First-principles data

The exchange of a solute Cr atom with a neighboring Ru vacancy in ruthenium metal (Ru) (space group P6$_3$/mmc, hexagonal) (2.64 Å jump with fractional vector 0.33, 0.67, 0.5) was studied in RPBE + a wind-force scattering model (remark: the same calculation in r2SCAN missed its lab check; the functionals differ widely; its sign is often wrong in transition metals), where its electron-wind coefficient K, the wind's effective charge times the resistivity (negative if pushed along the electron flow) (current along the jump) equals 111 μΩ cm. The jump of one solute Al atom into a neighboring Nb vacancy in Nb (space group Im-3m) (2.86 Å jump with fractional vector 0.5, 0.5, 0.5) was studied in PBEsol + a wind-force scattering model (remark: the same calculation in r2SCAN missed its lab check; its sign is often wrong in transition metals), where its electron-wind coefficient K, the wind's effective charge times the resistivity (negative if pushed along the electron flow) (current along the jump) equals 63 μΩ cm.